When Cs$_3$TlGa$_2$O$_6$ (C2/m, no. 12) is calculated with PBEsol, the electron band mass is 0.29 m0. We ran SG4 on CaPb$_4$Te$_4$Se (I4/m, no. 87) and found that its harmonic average of the effective mass of holes over crystal directions is 0.191 m0. We ran PBEsol on neutral W on the Ti site in TiTa$_2$W$_5$ (I4/mmm, no. 139) (32 atoms per supercell) and found that its density of electronic states g(E) within roughly 0.4 eV on either side of the Fermi level is 0.706 states/eV per atom. We ran PET-OMat-S (machine-learned potential) on Rh3NiGa2 (P4/mmm) and found that its single-crystal elastic constant C44 is 88.38 GPa, its isotropic Poisson ratio (VRH) is 0.339, its speed of sound (longitudinal, polycrystalline) is 5.221 km/s, its v$_t$ (polycrystal) is 2.579 km/s and its Debye temperature (elastic) is 361.4 K. We ran PBEsol on a (010)-oriented Pt$_5$In surface (C2/m, no. 12) (8.5 Å thick film) and found that its density of electronic states g(E) within roughly 0.2 eV on either side of the Fermi level is 1.242 states/eV per atom. We ran LAK on RbNa2AsCl6 (R-3) (remark: doubtful) and found that its electron band mass is 1.36 m0. We ran HSE06 on Ca substituting for K (site 4 of 4) in K4SnO4 (P-1) (1 in 16) and found that its calculated largest eigenvalue gap in the neighborhood of the Fermi level is 3.658 eV and its calculated energy gap between occupied and unoccupied states is 0.000 eV. When ordered Na$_{0.125}$Li$_{0.875}$O (Imm2, no. 44) is calculated with r2SCAN (remark: doubtful), the electron band mass is 2.00 m0. When Ti$_6$NbMoCo$_4$ (I4/mmm, no. 139) is calculated with WC, the calculated electronic band gap is 0.00 eV. We ran r2SCAN on ordered Ta$_{0.5}$Nb$_{0.5}$Mo (Pmmm, no. 47) and found that its density of electronic states g(E) within roughly 0.4 eV on either side of the Fermi level is 0.701 states/eV per atom. We ran HSEsol on Ti$_8$Si$_2$C$_3$N (Cm, no. 8) and found that its calculated electronic band gap is 0.00 eV. We ran WC on Cd substituting for Mg in MgScCu2 (Fm-3m) (1 in 8) and found that its density of electronic states g(E) within roughly 0.4 eV on either side of the Fermi level is 0.636 states/eV per atom.